DFT results

crystal & case & method & remark & IR intensity per cell from the dynamic dipole normal to the surface [km/mol] \\
\hline
(101) surface of α-cristobalite SiO2 with 4.9 Q³ silanols/nm² & band of the Si-O stretch of O bonded to Si and Zn (one mode per cell) at the reacting site after the step Zn-O-H* + Hf(NMe2)4 → Zn-O-Hf(NMe2)3* + HNMe2 (earlier: ZnMe2 binds at O-H and loses Me as CH4, then H2O replaces the grafted group's Me with OH, releasing CH4), 1.6 nm² cell & PBEsol & not checked against measurements; the product may have lower forms & 210 \\